Computed values

Compound & Symmetry & Functional & Result \\
\hline
CaYPd$_8$B$_2$ & P6/mmm, no. 191 & r²SCAN & field gradient Vzz (Ca) 2.16 ×10²¹ V/m²; field gradient's asymmetry (Ca) 0.00; quadrupole coupling size (Ca) 2.13 MHz; highest NQR line (Ca) 0.456 MHz; field gradient Vzz (Y) 8.11 ×10²¹ V/m²; field gradient's asymmetry (Y) 0.00 \\
silver aluminum chloride Ag5AlCl8 & I-4m2, #119 & r2SCAN+rVV10 & field gradient Vzz (Al) 0.99 ×10²¹ V/m²; field gradient's asymmetry (Al) 0.00; quadrupole coupling size (Al) 3.50 MHz; highest NQR line (Al) 1.05 MHz \\
CsK$_3$Na$_8$ & P3m1, no. 156 & r²SCAN & field gradient Vzz (Cs) -0.59 ×10²¹ V/m²; field gradient's asymmetry (Cs) 0.00; quadrupole coupling size (Cs) 0.049 MHz; highest NQR line (Cs) 0.010 MHz \\
GdPtSn & Pnma, no. 62 & r²SCAN & field gradient Vzz (Gd) 3.24 ×10²¹ V/m²; field gradient's asymmetry (Gd) 0.12; quadrupole coupling size (Gd) 99.6 MHz; highest NQR line (Gd) 49.9 MHz; field gradient Vzz (Sn) 10.5 ×10²¹ V/m²; field gradient's asymmetry (Sn) 0.07 \\
Pd$_6$AlTe & P4/mmm, no. 123 & r²SCAN & field gradient Vzz (Al) -0.19 ×10²¹ V/m²; field gradient's asymmetry (Al) 0.00; quadrupole coupling size (Al) 0.665 MHz; highest NQR line (Al) 0.200 MHz; field gradient Vzz (Te) 14.4 ×10²¹ V/m²; field gradient's asymmetry (Te) 0.00 \\
K2CaTa2O7 & I4/mmm & r²SCAN & field gradient Vzz (K) 0.37 ×10²¹ V/m²; field gradient's asymmetry (K) 0.00; quadrupole coupling size (K) 0.543 MHz; highest NQR line (K) 0.272 MHz; field gradient Vzz (Ca) 0.35 ×10²¹ V/m²; field gradient's asymmetry (Ca) 0.00 \\
LaPt$_4$ZnAl$_2$ & R-3m, no. 166 & r²SCAN & field gradient Vzz (La) -8.66 ×10²¹ V/m²; field gradient's asymmetry (La) 0.00; quadrupole coupling size (La) 43.1 MHz; highest NQR line (La) 9.24 MHz; field gradient Vzz (Zn) 0.32 ×10²¹ V/m²; field gradient's asymmetry (Zn) 0.00 \\
C$_{14}$H$_{14}$N$_4$O$_2$ & P2$_1$/c, no. 14 & r2SCAN+rVV10 & field gradient Vzz (O) -14.8 ×10²¹ V/m²; field gradient's asymmetry (O) 0.26; quadrupole coupling size (O) 9.16 MHz; highest NQR line (O) 2.71 MHz \\
Sc$_3$RhSi$_3$ & Pnma, no. 62 & r²SCAN & field gradient Vzz (Rh) -1.26 ×10²¹ V/m²; field gradient's asymmetry (Rh) 1 \\
Li$_2$Pd$_2$Cd$_2$InSn & P-4m2, no. 115 & r²SCAN & field gradient Vzz (Li) -0.01 ×10²¹ V/m²; field gradient Vzz (In) -1.09 ×10²¹ V/m²; field gradient's asymmetry (In) 0.00; quadrupole coupling size (In) 20.4 MHz; highest NQR line (In) 3.40 MHz \\
BaGa$_4$Ge$_3$ & P4/mmm, no. 123 & r²SCAN & field gradient Vzz (Ba) -3.04 ×10²¹ V/m²; field gradient's asymmetry (Ba) 0.00; quadrupole coupling size (Ba) 17.3 MHz; highest NQR line (Ba) 8.66 MHz; field gradient Vzz (Ga) -6.62 ×10²¹ V/m²; field gradient's asymmetry (Ga) 0.31 \\
GeTeCl2 & Pnna & r2SCAN+rVV10 & field gradient Vzz (Ge) -4.82 ×10²¹ V/m²; field gradient's asymmetry (Ge) 0.71; quadrupole coupling size (Ge) 22.8 MHz; highest NQR line (Ge) 3.64 MHz; field gradient Vzz (Te) -80.2 ×10²¹ V/m²; field gradient's asymmetry (Te) 0.24 \\
BaAu6Sb2 & P4/mmm & r²SCAN & field gradient Vzz (Ba) -1.57 ×10²¹ V/m²; field gradient's asymmetry (Ba) 0.00; quadrupole coupling size (Ba) 8.97 MHz; highest NQR line (Ba) 4.48 MHz; field gradient Vzz (Sb) 15.7 ×10²¹ V/m²; field gradient's asymmetry (Sb) 0.00 \\
Ca$_3$Ni$_6$Zn$_2$ & Im-3m, no. 229 & r²SCAN & field gradient Vzz (Ca) 2.22 ×10²¹ V/m²; field gradient's asymmetry (Ca) 0.00; quadrupole coupling size (Ca) 2.19 MHz; highest NQR line (Ca) 0.468 MHz; field gradient Vzz (Ni) 2.19 ×10²¹ V/m²; field gradient's asymmetry (Ni) 0.46 \\
Sc$_2$Hf$_2$Sn$_2$N & I4/mmm, no. 139 & r²SCAN & field gradient Vzz (Sc) -3.29 ×10²¹ V/m²; field gradient's asymmetry (Sc) 0.00; quadrupole coupling size (Sc) 17.5 MHz; highest NQR line (Sc) 3.75 MHz; field gradient Vzz (Hf) -42.6 ×10²¹ V/m²; field gradient's asymmetry (Hf) 0.10 \\
ErNi2Al3 & P6/mmm & r²SCAN & field gradient Vzz (Ni) -1.42 ×10²¹ V/m²; field gradient's asymmetry (Ni) 0.64; quadrupole coupling size (Ni) 5.58 MHz; highest NQR line (Ni) 2.97 MHz \\
Ca3CuGa3Sn2 & P-62m & r²SCAN & field gradient Vzz (Sn) -25.9 ×10²¹ V/m²; field gradient's asymmetry (Sn) 0.00 \\
C3H5CdNO2S & P212121 & r2SCAN+rVV10 & field gradient Vzz (N) -6.83 ×10²¹ V/m²; field gradient's asymmetry (N) 0.35; quadrupole coupling size (N) 3.38 MHz; highest NQR line (N) 2.83 MHz; field gradient Vzz (Cd) -7.00 ×10²¹ V/m²; field gradient's asymmetry (Cd) 0.97 \\
Cu$_3$ZrTe$_4$ & P-43m, no. 215 & r2SCAN+rVV10 & field gradient Vzz (Cu) -0.84 ×10²¹ V/m²; field gradient's asymmetry (Cu) 0.00; quadrupole coupling size (Cu) 4.46 MHz; highest NQR line (Cu) 2.23 MHz; field gradient Vzz (Zr) 0.00 ×10²¹ V/m²; field gradient Vzz (Te) -22.0 ×10²¹ V/m² \\
Ce2CoTiS5 & Cmc21 & r²SCAN & field gradient Vzz (Co) 7.29 ×10²¹ V/m²; field gradient's asymmetry (Co) 0.23; quadrupole coupling size (Co) 74.0 MHz; highest NQR line (Co) 15.8 MHz; field gradient Vzz (Ti) -1.29 ×10²¹ V/m²; field gradient's asymmetry (Ti) 0.81 \\
Na2Ca3Ta2O9 & R32 & r²SCAN & field gradient Vzz (Na) 0.30 ×10²¹ V/m²; field gradient's asymmetry (Na) 0.00; quadrupole coupling size (Na) 0.748 MHz; highest NQR line (Na) 0.374 MHz; field gradient Vzz (Ta) -24.3 ×10²¹ V/m²; field gradient's asymmetry (Ta) 0.00 \\
La$_2$Cu$_4$Al$_5$ & Fmmm, no. 69 & r²SCAN & field gradient Vzz (La) 7.13 ×10²¹ V/m²; field gradient's asymmetry (La) 0.64; quadrupole coupling size (La) 35.5 MHz; highest NQR line (La) 7.28 MHz; field gradient Vzz (Cu) -2.25 ×10²¹ V/m²; field gradient's asymmetry (Cu) 0.82 \\
ordered AgGa$_{2.5}$Al$_{2.5}$ & C2/m, no. 12 & r²SCAN & field gradient Vzz (Ag) -3.27 ×10²¹ V/m²; field gradient's asymmetry (Ag) 0.79 \\
HfNbMo$_2$ & P4/mmm, no. 123 & r²SCAN & field gradient Vzz (Hf) -0.56 ×10²¹ V/m²; field gradient's asymmetry (Hf) 0.00; quadrupole coupling size (Hf) 45.6 MHz; highest NQR line (Hf) 9.78 MHz; field gradient Vzz (Nb) 0.16 ×10²¹ V/m²; field gradient's asymmetry (Nb) 0.00 \\